Computed values

formula, symmetry, system, theory, remark, result, observed
SrAuP, P-6m2, -, r²SCAN, -, cell parameter a 4.307 Å; lattice parameter c 4.340 Å; calculated density 7.517 g/cm^3; average nearest-neighbour interatomic distance 2.758 Å, -
wurtzite InN, P63mc, "+3% uniaxial strain along [1-100], other dimensions held", HSE, -, calculated direct band gap 0.537 eV, unstrained InN (P63mc): band gap 0.7 eV (approximate)
CaCd2ZnS4, "R3m, rhombohedral", same cell size and shape as CaCd2ZnSe4, HISS, -, calculated band-gap energy 2.62 eV, -
Ag2B2S3Se, "C2, monoclinic", -, GGA-PBEsol, doubtful, directionally averaged hole effective mass (harmonic mean) 0.834 m0, -
SrZnNBr, "R-3m, rhombohedral", -, PET-MAD-S 1.6+D3(BJ) (machine-learned potential), -, volume 18.5 Å³/atom, -
BaLaHf2O5, "P4/mmm, tetragonal", -, vdW-DF2, -, N(E) within ~0.2 eV of EF 0.190 states/eV per atom, -
A15 Nb3Au, -, -, PET-OMAD-S (machine-learned potential), -, GH 55.25 GPa; E_Hill 150.2 GPa; C11 306.8 GPa; C12 113.9 GPa; C44 37.37 GPa; highest Γ-point phonon frequency of the simulation cell 237.3 cm⁻¹, -
Pb5SnS4Se2, "P-3m1, trigonal", -, GGA-PBEsol, -, volume 26.2 Å³/atom, -
LaY2F3At6, Cm, -, rVV10, -, volume 31.1 Å³/atom, -
RbScSe2, "R-3m, rhombohedral", -, SevenNet-l3i5 (machine-learned potential), without LO-TO splitting, highest phonon wavenumber at q = 0 (without LO–TO splitting) 251 cm⁻¹, -
Ba4In2AlGaO10, "Imm2, orthorhombic", -, rMS-RPBEl, -, E_form -2.25 eV/atom, -
V2Co3Ni, "Cmmm, orthorhombic", external pressure of 10 GPa, GGA-PBEsol, -, lowest optical phonon frequency at Γ (imaginary shown as negative) 164.0 cm⁻¹, -